Simulation summary

SevenNet-l3i5 (machine-learned potential) predicts that Co2PtAl2 (space group I4/mmm, no. 139) has a bulk modulus of 190 GPa.
PBEsol+SOC predicts that SnGe (space group I-4m2) (at 4 GPa) has a mean atomic volume of 22 Å^3/atom.